* ZrWC$_{2}$ in P$\bar{6}$m2, (0001) biaxial strain, ε = -1%: PET-OMat-S (machine-learned potential) lowest optical phonon at the zone centre (negative if imaginary) 144.6 cm⁻¹